Simulation summary

We ran G₀W₀@PBE on Rb2SBr6 (Fm-3m) (start: PBE) and found that its minimum direct band gap from G0W0 on top of PBE is 2.86 eV and its difference between the minimum direct gap and the fundamental gap in G0W0 on top of PBE is 0.31 eV.